Simulation summary

We ran DFT (PBE) on Al4GaP4Sb (Cm) and found that its hole eff. mass (directional harmonic avg.) is 0.350 m₀ and its mixing energy relative to Ga5P4Sb and Al5P4Sb in the Imm2 structure is 9.617 meV/atom.
When Si6SnC5 (P31m) is calculated with GLLB-SC, the hole eff. mass (directional harmonic avg.) is 0.518 m₀.
We ran DFT (PBE) on ScIn3O6 (R3) (remark: doubtful) and found that its hole eff. mass (directional harmonic avg.) is 2.189 m₀.
When InGa5Te5Se (Cm) is calculated with DFT-LDA, the hole eff. mass (directional harmonic avg.) is 0.290 m₀.